{"formula": "SiH2Br2 adsorbed on hydroxylated α-Al2O3(0001), with 15.3 bridging OH per nm²", "case": "coverage 0.73 per nm², intact", "xc": "r2SCAN+rVV10", "adsorbate net charge from Bader analysis [e]": 0.05, "vacuum level shift upon adsorption [eV]": 1.34}